Computed values

| Compound | Symmetry | Method | Result |
|---|---|---|---|
| Ni$_2$AcGe | R-3m | DFT-r2SCAN | ω$_{log}$ (r2SCAN) 12.3 meV; r2SCAN product λ⟨ω²⟩ of EPC constant and mean square phonon frequency 77 meV² |
| Ru$_7$Mo | P-6m2 | DFT-r2SCAN | ω$_{log}$ (r2SCAN) 23.0 meV; r2SCAN London penetration depth λ$_L$ in the clean limit 40 nm; clean-limit coherence length (r2SCAN) 170 nm; spread of SC gap Δ(k) over the FS, r2SCAN 45 %; r2SCAN product λ⟨ω²⟩ of EPC constant and mean square phonon frequency 309 meV² |